1. amorphous SiO2 with 4.1 OH per nm², reaction O-H* + RuO4 → O-RuO3(OH)* at a full inhibitor layer of octylphosphonic acid (bound by OctPO3H2 + OH* → PC8H18O3* + H2O; 4.1 per nm²), less one molecule per cell,, 1.45 nm² cell, gas at 10 Pa: transition-state theory on HSE06-D3(BJ)//r2SCAN+rVV10 (remark: not checked against measurements; an unconfirmed saddle; one patch of a glass that a learned potential made; the product can fall back, so it assumes a further step that takes 1 s; the reference layer relaxed to a lower form; the slab has a lower form; with estimated vibrations) log10 of the net rate per site in s⁻¹, ignoring competing reactions (150 °C) -22.7, log10 of the net rate per site in s⁻¹, ignoring competing reactions (250 °C) -20.7, log10 of the net rate per site in s⁻¹, ignoring competing reactions (350 °C) -19.3
2. a-HfO2 (6.7 OH/nm²), reaction AcOH → OAc* + H* (by O-H scission; AcOH = acetic acid), 1.19 nm² supercell, gas pressure 10 Pa: transition-state theory on r2SCAN+rVV10 (remark: this method missed its lab check on sticking probabilities; no saddle was found; one patch of a glass that a learned potential made; other bonds change too; the product can fall back, so it assumes a further step that takes 1 s) log10 of the net rate per site in s⁻¹, ignoring competing reactions (150 °C) 4.3, log10 of the net rate per site in s⁻¹, ignoring competing reactions (250 °C) 1.2, log10 of the net rate per site in s⁻¹, ignoring competing reactions (350 °C) -1.1, log10 of the net rate per site in s⁻¹, ignoring competing reactions (450 °C) -2.8
3. clean ruthenium (0001) surface, reaction HfCl4 → HfCl3* + Cl* at a full inhibitor layer of ethanethiol (bound by EtSH → C2H5S* + ½ H2; 6.3 per nm²), 1.57 nm² supercell, gas pressure 10 Pa: transition-state theory on optB88-vdW//r2SCAN+rVV10 (remark: not checked against measurements; a higher saddle may lie on the way; from a constrained structure, not a true saddle; the inhibitors move aside, over an unknown barrier; with estimated vibrations) log10 of the net rate per site in s⁻¹, ignoring competing reactions (150 °C) -34.0, log10 of the net rate per site in s⁻¹, ignoring competing reactions (250 °C) -27.6, log10 of the net rate per site in s⁻¹, ignoring competing reactions (350 °C) -23.6
4. amorphous Si3N4 with surface densities of 4.3 NH2 and 4.3 NH per nm², reaction [C2H3O2]* + Hf(OiPr)4 → OiPr* + [C2H3O2]Hf(OiPr)3 (Hf(OiPr)4 = tetraisopropoxohafnium) at a full inhibitor layer of acetic acid (bound by AcOH + NH2* → C2H3O2* + NH3; 4.3 per nm²), less one molecule per cell,, 1.16 nm² supercell, gas pressure 10 Pa: transition-state theory on r2SCAN+rVV10 (remark: not checked against measurements; crowded by its periodic images; from a constrained structure, not a true saddle; its edge-sharing tetrahedra may be unusually reactive; one patch of a glass that a learned potential made; the slab has a lower form; with estimated vibrations) log10 of the net rate per site in s⁻¹, ignoring competing reactions (150 °C) -14.1, log10 of the net rate per site in s⁻¹, ignoring competing reactions (250 °C) -12.7, log10 of the net rate per site in s⁻¹, ignoring competing reactions (350 °C) -11.6
5. clean copper (111) surface, reaction Ru(EtCp)2 → C14H17Ru* + H* (by C-H scission; Ru(EtCp)2 = bis(ethylcyclopentadienyl)ruthenium) at a full inhibitor layer of pivalic acid (bound by tBuCOOH → C5H9O2* + ½ H2; 3.4 per nm²), 1.48 nm² supercell, gas pressure 10 Pa: transition-state theory on rev-vdW-DF2//r2SCAN+rVV10 (remark: not checked against measurements; an unconfirmed saddle; assumes that the H is carried off; the inhibitors move aside, over an unknown barrier; with estimated vibrations) log10 of the net rate per site in s⁻¹, ignoring competing reactions (150 °C) -21.9, log10 of the net rate per site in s⁻¹, ignoring competing reactions (250 °C) -17.8, log10 of the net rate per site in s⁻¹, ignoring competing reactions (350 °C) -15.0
6. a-TiO2 (4.1 OH/nm²), reaction O-[C4H12NSi]* + Ti(NMe2)4 → O-Ti(NMe2)3* + [C4H12NSi]NMe2* (Ti(NMe2)4 = tetrakis(dimethylamido)titanium) at a full inhibitor layer of bis(dimethylamino)dimethylsilane (bound by SiMe2(NMe2)2 + H* → SiC4H12N* + C2H7N; 2.0 per nm²), 1.46 nm² supercell, gas pressure 10 Pa: transition-state theory on rev-vdW-DF2//r2SCAN+rVV10 (remark: not checked against measurements; from a constrained structure, not a true saddle; one patch of a glass that a learned potential made; the product can fall back, so it assumes a further step that takes 1 s; the true top may be higher; with estimated vibrations) log10 of the net rate per site in s⁻¹, ignoring competing reactions (150 °C) -19.6, log10 of the net rate per site in s⁻¹, ignoring competing reactions (250 °C) -19.5, log10 of the net rate per site in s⁻¹, ignoring competing reactions (350 °C) -19.4
7. clean tungsten (110) surface, reaction Ru(tmm)(CO)3 → C7H5O3Ru* + H* (by C-H scission; Ru(tmm)(CO)3 = tricarbonyl(trimethylenemethane)ruthenium) at a full inhibitor layer of 3-hexyne (bound by hexyne → C6H9* + ½ H2; 3.4 per nm²), 1.48 nm² supercell, gas pressure 10 Pa: transition-state theory on optB88-vdW//r2SCAN+rVV10 (remark: not checked against measurements; assumes that the H is carried off; the top may be a constrained point on the way into the layer; with estimated vibrations) log10 of the net rate per site in s⁻¹, ignoring competing reactions (150 °C) -33.5, log10 of the net rate per site in s⁻¹, ignoring competing reactions (250 °C) -27.7, log10 of the net rate per site in s⁻¹, ignoring competing reactions (350 °C) -23.8
8. amorphous Al2O3 with 7.2 OH per nm², reaction [C2H5S]* + MoCl5 → Cl* + [C2H5S]MoCl4 at a full inhibitor layer of ethanethiol (bound by EtSH + OH* → C2H5S* + H2O; 4.5 per nm²), 1.11 nm² cell, gas at 10 Pa: transition-state theory on rev-vdW-DF2//r2SCAN+rVV10 (remark: not checked against measurements; from a constrained structure, not a true saddle; one patch of a glass that a learned potential made; the slab has a lower form; with estimated vibrations) log10 of the net rate per site in s⁻¹, ignoring competing reactions (250 °C) 3.1, log10 of the net rate per site in s⁻¹, ignoring competing reactions (400 °C) 1.9, log10 of the net rate per site in s⁻¹, ignoring competing reactions (550 °C) 1.1
9. bare TiN(100), reaction Ru(EtCp)2 → C14H17Ru* + H* (by C-H scission, on the surface's metal atoms; Ru(EtCp)2 = bis(ethylcyclopentadienyl)ruthenium) at a full inhibitor layer of butanal (bound by butanal → C4H7O* + ½ H2; 5.6 per nm²), less one molecule per cell,, 1.78 nm² cell, gas at 10 Pa: transition-state theory on optB88-vdW//r2SCAN+rVV10 (remark: not checked against measurements; a higher saddle may lie on the way; an unconfirmed saddle; assumes that the H is carried off; with estimated vibrations) log10 of the net rate per site in s⁻¹, ignoring competing reactions (150 °C) -17.1, log10 of the net rate per site in s⁻¹, ignoring competing reactions (250 °C) -14.0, log10 of the net rate per site in s⁻¹, ignoring competing reactions (350 °C) -11.9